Calculated properties

| Crystal | Symmetry | Theory | Lattice thermal conductivity along a at 300 K by the Boltzmann equation in r2SCAN [W/(m K)] | Lattice thermal conductivity along b at 300 K by the Boltzmann equation in r2SCAN [W/(m K)] | Lattice thermal conductivity along c at 300 K by the Boltzmann equation in r2SCAN [W/(m K)] | Free path beyond which half of the heat is carried at 300 K by the Boltzmann equation in r2SCAN [nm] | Mean lattice thermal conductivity with one isotope of each element at 300 K by the Boltzmann equation in r2SCAN [W/(m K)] | Share of the heat-carrying phonons' scattering that is by four-phonon collisions at 300 K by the Boltzmann equation in r2SCAN [%] |
|---|---|---|---|---|---|---|---|---|
| chalcopyrite CuAlS2 | I-42d, #122 | r2SCAN+rVV10 | 7.71 | 7.71 | 7.16 | 309.7 | 7.55 | 14.8 |
| Rb3AuGe4 | Pmmn, #59 | r2SCAN | 0.44 | 0.36 | 0.85 | 14.9 | 0.55 | 15.0 |
| NaAs | P212121, #19 | r2SCAN | 1.09 | 0.63 | 0.64 | 8.4 | 0.79 | 13.7 |
| Ca3Ga2Sn2SiO12 | I41/acd, #142 | r2SCAN | 5.43 | 5.43 | 7.19 | 55.2 | 6.07 | 4.4 |